First-principles data

Formula & System & Theory & Remark & Result \\
\hline
rearranged form of bare monoclinic ZrO2(001), after replacing 5.6 O per nm² by 2 F each & reaction O(surface) + F2(g) → 2 F(surface) + 1/2 O2(g), 1.07 nm² cell & r2SCAN+rVV10 & not checked against measurements & mean reaction energy (from zero up to this coverage) -5.58 eV \\
H-covered Au(100) at a coverage of 23.8 H atoms/nm², starting from the clean surface & reaction H(g) → H(surface), 1.34 nm² cell & RPBE//r2SCAN+rVV10 & r2SCAN+rVV10 missed its lab check; a rebuilt layer, which a real surface needn't reach & mean reaction energy (from zero up to this coverage) -1.89 eV \\
initially clean Si(100)-p(2×2) with buckled dimers after adsorption of 13.5 F atoms per nm² & reaction 1/2 F2(g) → F(surface), 1.18 nm² cell & r2SCAN+rVV10 & this method missed its lab check on metals; a rebuilt layer, which a real surface needn't reach & mean reaction energy (from zero up to this coverage) -4.55 eV; mean reaction energy (from 10.2 per nm² up to this coverage) -4.17 eV \\
F-covered (7.7 per nm²) rearranged C54-TiSi$_2$(001), starting from the bare surface & reaction HF(g) → F(surface) + 1/2 H2(g), 1.57 nm² cell & rev-vdW-DF2//r2SCAN+rVV10 & not checked against measurements; a rebuilt layer, which a real surface needn't reach & mean reaction energy (from zero up to this coverage) -1.51 eV \\
initially clean, unterminated 4H-SiC(11$\bar{2}$0) after adsorbing 3.7 nm⁻² of S & reaction S(g) → S(surface), 1.07 nm² cell & HSE06//r2SCAN+rVV10 & r2SCAN+rVV10 missed its lab check on metals & mean reaction energy (from zero up to this coverage) -4.54 eV \\
S-covered Ag(111) at a coverage of 13.9 S atoms/nm², starting from the clean surface & reaction 1/2 S2(g) → S(surface), 0.86 nm² cell & RPBE//r2SCAN+rVV10 & r2SCAN+rVV10 missed its lab check; a rebuilt layer, which a real surface needn't reach & mean reaction energy (from zero up to this coverage) -0.57 eV; mean reaction energy (from 10.4 per nm² up to this coverage) -0.24 eV \\
initially bare α-Al2O3(0001), after replacing 5.1 O per nm² by S & reaction O(surface) + H2S(g) → S(surface) + H2O(g), 1.37 nm² cell & rev-vdW-DF2//r2SCAN+rVV10 & not checked against measurements; a rebuilt layer, which a real surface needn't reach & mean reaction energy (from zero up to this coverage) 0.56 eV; mean reaction energy (from 2.9 per nm² up to this coverage) 0.56 eV \\
Ge(111) bearing one H per top Ge atom, following adsorption of 1.6 HF per nm² & reaction HF(g) → HF(surface, split or whole), 1.25 nm² cell & RPBE//r2SCAN+rVV10 & r2SCAN+rVV10 missed its lab check on metals; a rebuilt layer, which a real surface needn't reach & mean reaction energy (from zero up to this coverage) 0.12 eV; mean reaction energy (from 0.8 per nm² up to this coverage) -0.21 eV \\
initially bare In0.5Ga0.5As(110), after adsorbing 1.4 Cl per nm² & reaction Cl(g) → Cl(surface), 1.46 nm² cell & RPBE//r2SCAN+rVV10 & r2SCAN+rVV10 missed its lab check on metals; a rebuilt layer, which a real surface needn't reach; the alloy is an ordered stand-in & mean reaction energy (from zero up to this coverage) -2.79 eV \\
pristine rutile SnO$_2$(110) after substitution of 2 F for each of 1.6 O/nm² & reaction O(surface) + 2 HF(g) → 2 F(surface) + H2O(g), 1.29 nm² cell & (RPA+rSE)@PBEsol//r2SCAN+rVV10 & not checked against measurements; sensitive to the slab's thickness & mean reaction energy (from zero up to this coverage) -1.98 eV \\
initially bare Co(0001), after adsorbing 4.8 Cl per nm² & reaction HCl(g) → Cl(surface) + 1/2 H2(g), 0.63 nm² cell & r2SCAN+rVV10 & this method missed its lab check & mean reaction energy (from zero up to this coverage) -1.71 eV \\
CoSi$_2$(111) (Si/Co/Si trilayer termination) + 24.6 O/nm² (adsorbed on the bare surface) & reaction 1/2 O2(g) → O(surface), 1.10 nm² cell & rev-vdW-DF2//r2SCAN+rVV10 & not checked against measurements; a rebuilt layer, which a real surface needn't reach; the slab may be too thin & mean reaction energy (from zero up to this coverage) -3.96 eV; mean reaction energy (from 16.4 per nm² up to this coverage) -3.88 eV \\
initially bare Rh(111), after adsorbing 12.1 Cl per nm² & reaction HCl(g) → Cl(surface) + 1/2 H2(g), 0.75 nm² cell & rev-vdW-DF2//r2SCAN+rVV10 & r2SCAN+rVV10 missed its lab check; a rebuilt layer, which a real surface needn't reach; r2SCAN+rVV10's magnetism here may be an artefact & mean reaction energy (from zero up to this coverage) -0.53 eV \\
Cl-covered Pd(111) at a coverage of 3.8 Cl atoms/nm², starting from the clean surface & reaction Cl(g) → Cl(surface), 0.79 nm² cell & r2SCAN+rVV10 & this method missed its lab check; its electronic state is in doubt; r2SCAN+rVV10's magnetism here may be an artefact & mean reaction energy (from zero up to this coverage) -3.42 eV \\
S-covered Nb(110) at a coverage of 6.5 S atoms/nm², starting from the clean surface & reaction H2S(g) → S(surface) + H2(g), 0.92 nm² cell & RPBE//r2SCAN+rVV10 & r2SCAN+rVV10 missed its lab check & mean reaction energy (from zero up to this coverage) -2.61 eV \\
SrO-terminated tetragonal SrTiO$_3$(001), hydroxylated and reconstructed, with bridging OH (two Sr each) and lattice OH, and Cl in place of 6.6 OH per nm² & reaction OH(surface) + 1/2 Cl2(g) → Cl(surface) + 1/2 O2(g) + 1/2 H2(g), 1.21 nm² cell & r2SCAN+rVV10 & not checked against measurements; a rebuilt layer, which a real surface needn't reach & mean reaction energy (from zero up to this coverage) 0.82 eV \\
GaN(0001), with NH2 on three in four of the top Ga atoms and NH3 on the rest, after adsorbing 5.7 HF per nm² & reaction HF(g) → HF(surface, split or whole), 1.05 nm² cell & (RPA+rSE)@PBEsol//r2SCAN+rVV10 & not checked against measurements; the polar slab has an unscreened field & mean reaction energy (from zero up to this coverage) -1.44 eV \\
I-covered Ru(0001) at a coverage of 5.3 I atoms/nm², starting from the clean surface & reaction HI(g) → I(surface) + 1/2 H2(g), 0.76 nm² cell & r2SCAN+rVV10 & this method missed its lab check & mean reaction energy (from zero up to this coverage) -2.75 eV \\
initially bare Si$_{0.5}$Ge$_{0.5}$(100)-p(2×2) with buckled dimers after adsorption of 0.8 O per nm² & reaction 1/2 O2(g) → O(surface), 1.23 nm² cell & RPBE//r2SCAN+rVV10 & r2SCAN+rVV10 missed its lab check on metals; a rebuilt layer, which a real surface needn't reach; one random arrangement of the alloy & mean reaction energy (from zero up to this coverage) -3.21 eV \\
initially bare α-quartz SiO2(0001), closed by siloxane bridges, after replacing 4.9 O per nm² by S & reaction O(surface) + 1/2 S2(g) → S(surface) + 1/2 O2(g), 1.44 nm² cell & RPBE//r2SCAN+rVV10 & not checked against measurements & mean reaction energy (from zero up to this coverage) 2.60 eV \\
initially bare cubic TaN(100), after adsorbing 15.6 O per nm² & reaction O(g) → O(surface), 0.77 nm² cell & rev-vdW-DF2//r2SCAN+rVV10 & not checked against measurements; a rebuilt layer, which a real surface needn't reach; r2SCAN+rVV10's magnetism here may be an artefact; the slab may be too thin; the starting surface has a lower form & mean reaction energy (from zero up to this coverage) -7.15 eV \\
initially bare ZrN(100) after substitution of 4.8 N/nm² by O & reaction N(surface) + H2O(g) + 1/2 H2(g) → O(surface) + NH3(g), 0.84 nm² cell & r2SCAN+rVV10 & not checked against measurements & mean reaction energy (from zero up to this coverage) -0.29 eV; mean reaction energy (from 2.4 per nm² up to this coverage) -0.24 eV \\
Br-covered W(110) at a coverage of 14.2 Br atoms/nm², starting from the clean surface & reaction HBr(g) → Br(surface) + 1/2 H2(g), 0.85 nm² cell & r2SCAN+rVV10 & this method missed its lab check; a rebuilt layer, which a real surface needn't reach & mean reaction energy (from zero up to this coverage) -1.14 eV \\
initially clean β-Si$_3$N$_4$(10$\bar{1}$0) with 2.3 N/nm² replaced by Cl (3 Cl per N) & reaction N(surface) + 3 HCl(g) → 3 Cl(surface) + NH3(g), 1.32 nm² cell & r2SCAN+rVV10 & not checked against measurements; a rebuilt layer, which a real surface needn't reach & mean reaction energy (from 1.5 per nm² up to this coverage) -4.22 eV \\